First-principles data

3-cation-layer free-standing (110) slab of NaCl-type AlN (Fm-3m), pristine surface by r2SCAN on r2SCAN+rVV10 geometries (remark: not checked against measurements) => energy of the crystal that it was cut from relative to the bulk wurtzite (P63mc) phase 331.0 meV per cation
12-cation-layer free-standing (110) slab of NaCl-type GaN (Fm-3m), pristine surface by r2SCAN+rVV10 (remark: not checked against measurements) => energy of the crystal that it was cut from relative to the bulk wurtzite (P63mc) phase 867.8 meV per cation